Task: estimate the r2SCAN+U result for Cs2Co3RhF12 in C2/m.
Answer: plasma frequency 0.71 eV, r.m.s. Fermi speed 0.76 ×10⁵ m/s, product of resistivity and mean free path 78.5 ×10⁻¹⁶ Ω m², smallest principal plasma frequency 0.32 eV, maximum plasma frequency 0.96 eV and electrical resistivity times electron mean free path (ρ·λ) for transport along the best axis 44.7 ×10⁻¹⁶ Ω m²

Task: estimate the r²SCAN result for BaNi₅Ge₂ in Immm.
Answer: formation energy -0.2 eV/atom